Task: estimate the r2SCAN+rVV10 result for RuWO6 [P21].
Answer: theoretical density 6.43 g cm⁻³, energy above the lowest-energy combination of other phases 80 meV/atom, cohesive energy 5.58 eV per atom and electronic DOS g(E<sub>F</sub>) 0.17 per eV per atom

Q: What does DFT (r2SCAN) give for Pa<sub>2</sub>CrSi<sub>2</sub> [C2/m]?
A: The atomic volume is 19.4 A^3/atom.

Task: estimate the r2SCAN+U+rVV10 result for CoSbF6 [P-3].
Answer: theoretical density 4.51 g cm⁻³

Task: estimate the DFT (r2SCAN) result for Mn<sub>22</sub>CoB<sub>6</sub> [C2] (remark: the magnetic order is undecided).
Answer: total magnetic moment per atom 0.00 μ_B/atom